Computed values

A surface Au atom (bonded to 9 Au, and to Si of the adsorbate; 0.1 Å above the adsorbate-free surface's top heavy atom) beside the adsorbed product of the step SiH2Cl2 → SiH2Cl* + Cl* on bare Au(111) surface (adsorbed at an areal density of 0.86/nm²) was studied in PBEsol ΔSCF on r²SCAN+rVV10 geometries (remark: its lab check passed, but had no case like this; the real surface's full reconstruction is left out; the product may have lower forms), where its core-level Au 4f7/2 binding energy (from the Fermi level, calibrated to one measured line) equals 84.26 eV and its core-level Au 4f7/2 binding-energy shift (relative to the substrate's own line) equals 0.32 eV.

Within r²SCAN+rVV10, the etch step *ZrF2 + HCl(g) → *ZrF2-Cl + H (on 1 O) (HCl splitting its H-Cl bond) on fluorinated monoclinic ZrO2(001), with 7.5 bridging F per nm² (1.07 nm² supercell) is found to have a zero-point correction to the reaction energy (from the separated reactants to the product) of 0.14 eV.

The (F_O + Sr_La) complex in hexagonal lanthanum sesquioxide (P-3m1) (charge +1, spin 1/2, on the O site with 6 La at a mean 2.73 Å, about C1 symmetry, nucleus: O with 3 La at 2.34 to 2.49 Å and 1 Sr at 2.43 Å, 3.06 Å from the atom with the most spin) was studied in hybrid DFT (HSE06) (remark: a lower, rearranged state exists), where its net p spin on the atom (in its PAW sphere) equals 0.044 electrons.

The band of the skeletal bend at CH bonded to two C and two Mo (mixed with the skeletal bend at CH bonded to two C and Mo; the lower in wavenumber of 2 such; one mode per cell) at the reacting site after the step C5H5* → C5H4* + H* (earlier: Cp is adsorbed alone) on pristine Mo(110) (1.1 nm² supercell) was studied in r²SCAN+rVV10 (remark: such values missed their lab check in r2SCAN+rVV10; the product may have lower forms), where its harmonic wavenumber equals 583 cm-1 and its harmonic wavenumber with D in place of H equals 526 cm-1.